Calculated properties

[r2SCAN meta-GGA] O interstitial in an O-enriched TiN(001)/a-HfO2/TiN(001) stack (+5.2 O/nm²), 2.3 Å inside the electrode from interface 1, 8.6×10¹³ per cm² (remark: one site in one model; the defect moves or rebonds away from this site): nearest-neighbour distance of the O atom (O–Ti) = 2.08 Å, atoms-in-molecules (AIM) net charge on the oxygen atom = -1.41 e